Computed values

[DFT-LDA] C2H6N10S2 [P-1], (001) plane strained biaxially by +0.5%: calculated electronic band gap = 2.24 eV
[r2SCAN meta-GGA] Ba2Au4CuGe3 [P-4m2]: electronic DOS in a window of about ±0.2 eV centered on the Fermi energy = 0.391 states/eV per atom
[r2SCAN+SOC] KYbBr3 [Pm-3m]: ΔHf = -2.32 eV per atom
[HSE06 hybrid DFT] NaBaPbNbO6 [F-43m]: ΔHf = -2.17 eV per atom
[DFT-LDA] Y2SeO6 [I-42m] (remark: doubtful): hole effective mass (harmonic mean over directions) = 2.093 mₑ
[PET-OMat-S (machine-learned potential)] Ca3Y2MoO9 [P-3m1] (remark: without LO-TO splitting): highest-frequency Γ mode without LO–TO splitting = 843 1/cm
[MS2] Cs2SiH6 [Fm-3m], ε_[001] = -2%, uniaxial (remark: doubtful): hole effective mass (harmonic mean over directions) = 2.093 mₑ
[HSE06+D3(BJ)] SnSe2 [R-3m] (remark: doubtful: it includes the strain energy of another functional's geometry): ΔHf = -0.43 eV per atom [experiment: SnSe2 (P-3m1): formation enthalpy -125 kJ/mol (298 K)]
[r2SCAN meta-GGA] BaLa2N2 [I4/mmm], in the unit cell of BaY2N2: electronic DOS in a window of about ±0.2 eV centered on the Fermi energy = 0.335 states/eV per atom
[SevenNet-0 (machine-learned potential)] BaFeSbO6 [P312]: cell volume per atom = 15.6 Å^3/atom
[SevenNet-l3i5 (machine-learned potential)] Na2GaBO4 [I-4]: bulk elastic modulus = 97 GPa
[r2SCAN meta-GGA] KV2S2O [P4/mmm]: ΔHf = -1.78 eV per atom